We ran r2SCAN+D3(BJ)+SOC on CdZn4S2Te3 (space group R3m) and found that its directional harmonic mean hole mass ⟨1/m_h*⟩⁻¹ is 0.230 m₀.
We ran SCAN+rVV10 on InGa2P2Sb (space group Cm) and found that its directional harmonic mean hole mass ⟨1/m_h*⟩⁻¹ is 0.108 m₀.
When CaZnO2 (space group P3121) is calculated with r2SCAN+D3(BJ), the directional harmonic mean hole mass ⟨1/m_h*⟩⁻¹ is 3.720 m₀.
We ran r²SCAN on Sr2BiSbO6 (space group R3) (remark: doubtful) and found that its directional harmonic mean hole mass ⟨1/m_h*⟩⁻¹ is 4.144 m₀.